Calculated properties

According to DFT (r2SCAN), an O atom (neighbours Ga at 1.82 Å (which has 4 O), Zn at 1.94 Å (4 O), Zn at 1.96 Å (4 O); 2.59 Å from the defect) at interstitial H (charge 0; as H on metal; nearest metals Zn at 1.7 Å, Zn at 1.8 Å, Ga at 2.6 Å, Ga at 3.3 Å and Zn at 3.3 Å) in amorphous InGaZnO4 of low density (5.53 g/cm³) (remark: a learned potential made the glass; this form is never the stable one in HSE06) has a ¹⁷O Fermi contact term of -25.1 MHz, a principal ¹⁷O hyperfine coupling constant of smallest magnitude of -14.3 MHz, an intermediate-magnitude ¹⁷O A-tensor principal component of -14.6 MHz and a largest-magnitude principal value of the ¹⁷O hyperfine tensor of -46.2 MHz.
According to DFT (r2SCAN), an O atom (neighbours Ga at 1.88 Å (which has 3 O), Ga at 1.92 Å (5 O), Ga at 1.93 Å (5 O); 2.9 Å from the defect) at an O vacancy (charge +1; the missing O was bonded to 3 Ga; nearest metals Ga at 1.8 Å, Ga at 1.9 Å, Ga at 2.2 Å, Ga at 3.4 Å and Ga at 3.5 Å) in a-Ga2O3 (remark: not checked against measurements; a learned potential made the glass; this form is never the stable one in HSE06) has a ¹⁷O Fermi contact term of -59.8 MHz, a principal ¹⁷O hyperfine coupling constant of smallest magnitude of -45.6 MHz, an intermediate-magnitude ¹⁷O A-tensor principal component of -45.9 MHz and a largest-magnitude principal value of the ¹⁷O hyperfine tensor of -87.9 MHz.